{"formula": "Ca2 Cs1 K1 Sb2", "sg": "Pmmm, no. 47", "xc": "SCAN", "density of states within about 0.2 eV of the Fermi level [states/eV per atom]": 0.242}
{"formula": "Cr1 K1 O7 P2", "sg": "C2, no. 5", "xc": "PBEsol", "remark": "doubtful", "hole mass (harmonic mean over directions) [m_e]": 6.223}
{"formula": "B2 Fe1 Pd1", "sg": "Amm2, no. 38", "case": "+2.4% (001) biaxial strain, out-of-plane dimension fixed", "xc": "PBE", "remark": "doubtful", "energy relative to the unstrained cell [meV/atom]": 16.16}
{"formula": "HfSn3O8", "sg": "P-4m2", "case": "at 4 GPa", "xc": "SCAN", "calculated band gap [eV]": 1.8}
{"formula": "Al1 I2 Pd5", "case": "freestanding sheet, uniaxial strain of -0.75% in the sheet plane, transverse to the shortest primitive vector", "xc": "PBE", "calculated band gap [eV]": 0.0}
{"formula": "Fe2 Mn1", "sg": "C2/m, no. 12", "case": "-2.25% [100] uniaxial strain", "xc": "PBEsol", "remark": "doubtful", "density of states within about 0.4 eV of the Fermi level [states/eV per atom]": 1.195, "largest spin moment on one atom [μB]": 1.304, "energy relative to the unstrained cell [meV/atom]": 6.678, "uniaxial stress, positive in tension [GPa]": -8.976}
{"formula": "Al1 In1 O3", "case": "freestanding sheet, constrained to the GaAlO3 lattice", "xc": "LAK", "remark": "doubtful", "ionization potential [eV]": 8.7}
{"formula": "PbBi2Se4", "case": "sheet, +3% uniaxial strain in its plane, at right angles to a shortest lattice vector, other dimensions held", "xc": "PBE", "calculated band gap [eV]": 0.7}
{"formula": "Li2AgVO3", "sg": "P42/mnm", "xc": "PBE+U", "energy of formation [eV per atom]": -1.7}
{"formula": "Nb2AlC MAX phase", "sg": "P63/mmc, no. 194", "case": "(11-20) plane strained biaxially by +1%", "xc": "PET-OMat-S (machine-learned potential)", "energy relative to the unstrained cell [meV/atom]": 2.861, "mean in-plane stress, positive in tension [GPa]": 3.068}
{"formula": "ordered AlSe0.5S0.5", "sg": "P-6m2, no. 187", "case": "constrained to the Ga2SeS lattice", "xc": "GW (G0W0@PBE)", "calculated smallest direct gap [eV]": 3.150}
{"formula": "LiCd2", "sg": "P6/mmm", "xc": "PBEsol", "energy of formation [eV per atom]": -0.2}
{"formula": "Hf1 N5 Nb2 Ta2", "sg": "Amm2, no. 38", "xc": "r²SCAN+D3(BJ)-ATM", "density of states within about 0.4 eV of the Fermi level [states/eV per atom]": 0.342}
{"formula": "Al1 Cu2 In1 O4", "sg": "P-3m1, no. 164", "xc": "PBE", "remark": "without LO-TO splitting", "top optical phonon [cm⁻¹]": 718}
{"formula": "Fe6 Ga1 Ho3 Ni2", "sg": "P63/mmc, no. 194", "xc": "PBE", "energy of formation [eV per atom]": -0.2}
{"formula": "O2 Sn1 Zn1", "sg": "P4mm, no. 99", "case": "under an applied pressure of 1 GPa", "xc": "LDA", "volume [Å³ per atom]": 15}